Computed values

1. Lu2O3 [Ia-3], Cl at the O position, defect formation energy minimized over growth conditions: r²SCAN with HSE06 band edges formation energy with Fermi level in mid gap 0.31 eV